First-principles data

| Formula | Symmetry | Case | lab value | Theory | Remark | Result |
|---|---|---|---|---|---|---|
| Ti2CoNiSi2 | Pmn2_1, orthorhombic | - | - | GGA-PBE | - | ΔHf -0.81 eV atom⁻¹ |
| SrCaIr2O6 | Amm2, orthorhombic | - | - | GGA-PBE | - | mass density 8.344 g/cm3; average distance from each atom to its closest neighbor 2.107 angstrom; unit-cell parameter a 7.433 angstrom; lattice constant b 3.243 angstrom; c lattice constant 10.04 angstrom; mean interatomic distance between calcium and its 8 nearest neighbouring atoms 2.483 angstrom |
| ScAlSe3 | P3m1, trigonal | - | - | DFT-LDA | - | bulk modulus K 41 GPa |
| zinc-blende gallium(III) antimonide | F-43m, cubic | Si_{Ga}, dopant: Si, 12.5% | - | RPBE | - | computed energy separation between the highest filled and lowest empty states 0.000 eV |
| MoCoNiSi3 | R3m | (11-20) surface, 3.8 Å film | - | GGA-PBEsol | - | average distance from each atom to its closest neighbor 2.278 angstrom; geometric slab thickness excluding atomic radii 2.349 angstrom; minimum atomic pair distance r_min 2.232 angstrom |
| β-anhydrous magnesium chloride | P-3m1, trigonal | - | - | SevenNet-0+D3(BJ) (machine-learned potential) | - | shear modulus (VRH average) 11.71 GPa; E_Hill 29.25 GPa; single-crystal elastic constant C11 65.66 GPa; single-crystal elastic constant C12 16.52 GPa; single-crystal elastic constant C13 4.61 GPa; single-crystal elastic constant C33 21.54 GPa |
| TaAs | I41md | (100) surface, 5.2 Å film | - | GGA-PBE | - | surface energy 2.27 J/m^2 |
| LiSb | P4/mmm, tetragonal | Ga_{Li}, site fraction 1/16 | - | r2SCAN meta-GGA | doubtful | density of states within about 0.4 eV of the Fermi energy 0.338 states/eV per atom |
| Nb2CN | R-3m, rhombohedral | V_{C}^0, 28-atom supercell, referenced to the pure elements | - | r2SCAN meta-GGA | - | defect formation enthalpy ΔHf 1.20 eV |
| CuZn3 | P63/mmc | - | - | GGA-PBEsol | - | density of states within about 0.2 eV of the Fermi energy 0.216 states/eV per atom |
| dirhodium trioxide | R-3c, rhombohedral | (0001) facet, 4.6 Å thick film | - | optB88-vdW | doubtful: it includes the strain energy of another functional's geometry | surface energy 1.55 J/m^2 |
| BiSbTa2Se8 | - | two-dimensional structure | - | r2SCAN meta-GGA | - | density of states within about 0.4 eV of the Fermi energy 0.224 states/eV per atom |
| Y4O4TeSe | Cmmm, orthorhombic | - | - | MACE-MPA-0 (machine-learned potential) | - | Debye temperature from elastic constants 258.4 K |
| MgLuLi2 | Fm-3m, cubic | (110) facet, 12.5 Å thick film | - | MACE-MPA-0 (machine-learned potential) | - | surface energy 0.72 J/m^2 |
| ordered As2S1.5Se1.5 | Cm, monoclinic | - | - | GLLB-SC | doubtful | hole effective mass mh* harmonically averaged over directions 0.762 m0 |
| 1T-platinum(IV) selenide | P-3m1, trigonal | two-dimensional structure, thickness of 2 layers | - | MS2 | - | electron affinity χ 4.61 eV |
| B33 ZrNi | Cmcm, orthorhombic | (010) facet, 9.9 Å thick film | - | DFT-LDA | - | density of states within about 0.2 eV of the Fermi energy 0.912 states/eV per atom |
| In3Ga3PAs5 | P3m1, trigonal | C_{As} (site 2 of 5), dopant: C, 20% | - | GGA-PBE | - | unit-cell parameter a 4.027 angstrom; c lattice constant 20.47 angstrom; average distance from the dopant site to its 4 nearest neighbors 2.289 angstrom; change in cell volume per atom -8.512 % |
| SiSe2 | I-42d | (110) surface, 8.0 Å film | - | r2SCAN meta-GGA | - | ionization potential (IP) 6.46 eV |
| ordered AlAs0.5Sb0.5 | R3m, rhombohedral | (11-20) facet, 6.3 Å thick film | - | GGA-PBEsol | - | electron affinity χ 4.97 eV |
| cadmium monoxide | Fm-3m, cubic | F_{O}, site fraction 1/16 | - | GGA-PBE | - | energy of substitution -1.36 eV |
| MnNiAl | P6_3/mmc, hexagonal | (11-20) facet, 6.2 Å thick film | - | DFT-LDA | - | density of states within about 0.2 eV of the Fermi energy 1.000 states/eV per atom; spin polarization around the Fermi energy -44.06 %; highest spin magnetic moment among all atomic sites 3.388 Bohr magnetons |
| hexagonal gallium monosulfide | - | - | band gap 2.59 eV (hexagonal, indirect) | HSE06@PBE | - | computed VBM–CBM gap 2.24 eV |
| Sn3PtTe8 | P-3m1, trigonal | (10-10) facet, 7.4 Å thick film | - | GGA-PBEsol | - | electron work function 4.85 eV |
| InAuSb2 | R3m, rhombohedral | (11-20) facet, 9.0 Å thick film | - | GGA-PBEsol | - | density of states within about 0.2 eV of the Fermi energy 0.562 states/eV per atom |
| TiSiO4 | Cmmm | (100) surface, 6.2 Å film | - | DFT-LDA | - | surface energy 0.86 J/m^2 |
| barium disulfide | Cmcm, orthorhombic | (001) facet, 9.0 Å thick film | - | GGA-PBEsol | - | ionization potential (IP) 3.63 eV |
| boron nitride | P-6m2, hexagonal | - | - | DFT-LDA | - | conduction-band effective mass 0.72 m0 |
| spinel zinc gallium oxide | Fd-3m, cubic | - | - | PBEsol0 | - | computed largest gap near EF 5.006 eV; computed energy separation between the highest filled and lowest empty states 5.006 eV |
| ordered W0.5Mo0.5S2 | P-3m1, trigonal | Bi_{Mo}, site fraction 1/8 | - | PBE+D3(BJ) | - | unit-cell parameter a 3.197 angstrom; c lattice constant 24.08 angstrom; average distance from the dopant site to its 6 nearest neighbors 2.610 angstrom; change in cell volume per atom 2.295 % |
| HfZrGe2O8 | Pm, monoclinic | - | - | MACE-MPA-0 (machine-learned potential) | - | atomic volume 18.5 A^3/atom |
| Al3In5N4P4 | Cm, monoclinic | - | - | r2SCAN meta-GGA | doubtful: it includes the strain energy of another functional's geometry | ΔHf -0.32 eV atom⁻¹ |